Simulation summary

## orthorhombic Zn2SiO5 (Imm2), temp. 600 K
DFT-r2SCAN results
median mean free path of heat-carrying phonons: 25 nm
median heat-carrier speed: 2.8 km/s
κ-weighted median phonon relaxation time: 6.3 ps

## cubic calcium fluoride, temp. 600 K
DFT-r2SCAN results
median mean free path of heat-carrying phonons: 4.0 nm
median heat-carrier speed: 3.6 km/s
κ-weighted median phonon relaxation time: 0.98 ps

## AlB2-type zirconium diboride, temp. 600 K
DFT-r2SCAN results
median mean free path of heat-carrying phonons: 76 nm
median heat-carrier speed: 5.0 km/s
κ-weighted median phonon relaxation time: 13 ps

## orthorhombic Ta2Ba2O7 (Cmcm), temp. 300 K
DFT-r2SCAN results
median mean free path of heat-carrying phonons: 7.5 nm
median heat-carrier speed: 2.6 km/s
κ-weighted median phonon relaxation time: 3.3 ps

## rhombohedral WCrF6 (R-3), temp. 600 K
r2SCAN+U results
median mean free path of heat-carrying phonons: 15 nm
median heat-carrier speed: 3.3 km/s
κ-weighted median phonon relaxation time: 4.3 ps

## monoclinic NiCuO2 (C2/m), temp. 300 K
r2SCAN+U results
median mean free path of heat-carrying phonons: 78 nm
median heat-carrier speed: 3.5 km/s
κ-weighted median phonon relaxation time: 20 ps

## trigonal Nb2Mn4O9 (P-3c1), temp. 300 K
r2SCAN+U results
median mean free path of heat-carrying phonons: 27 nm
median heat-carrier speed: 3.1 km/s
κ-weighted median phonon relaxation time: 6.0 ps

## gamma-manganese(II) sulfide (P6_3mc), temp. 300 K
DFT-r2SCAN results
median mean free path of heat-carrying phonons: 140 nm
median heat-carrier speed: 2.2 km/s
κ-weighted median phonon relaxation time: 65 ps

## monoclinic SnMnSe4 (P2/m), temp. 300 K
r2SCAN+rVV10 results
median mean free path of heat-carrying phonons: 63 nm
median heat-carrier speed: 2.3 km/s
κ-weighted median phonon relaxation time: 23 ps

## CaLaGaO4 (Pnma), at 300 K
DFT-r2SCAN results
median mean free path of heat-carrying phonons: 57 nm
median heat-carrier speed: 2.8 km/s
κ-weighted median phonon relaxation time: 18 ps

## tetragonal SnZn2Se4 (I-42m), temp. 300 K
r2SCAN+rVV10 results
median mean free path of heat-carrying phonons: 73 nm
median heat-carrier speed: 1.9 km/s
κ-weighted median phonon relaxation time: 37 ps

## Nd2Sn2O7 (Fd-3m), at 600 K
DFT-r2SCAN results
median mean free path of heat-carrying phonons: 42 nm
median heat-carrier speed: 3.4 km/s
κ-weighted median phonon relaxation time: 12 ps

## SrTiTeO6 (P-31c), at 300 K
DFT-r2SCAN results
median mean free path of heat-carrying phonons: 26 nm
median heat-carrier speed: 2.9 km/s
κ-weighted median phonon relaxation time: 9.6 ps

## YAG (YAG), temp. 600 K
DFT-r2SCAN results
median mean free path of heat-carrying phonons: 71 nm
median heat-carrier speed: 4.7 km/s
κ-weighted median phonon relaxation time: 11 ps

## tetragonal Sc3C4 (P4/mnc), temp. 600 K
DFT-r2SCAN results
median mean free path of heat-carrying phonons: 23 nm
median heat-carrier speed: 4.4 km/s
κ-weighted median phonon relaxation time: 4.4 ps

## cubic spinel zinc germanate, temp. 600 K
DFT-r2SCAN results
median mean free path of heat-carrying phonons: 25 nm
median heat-carrier speed: 3.5 km/s
κ-weighted median phonon relaxation time: 5.8 ps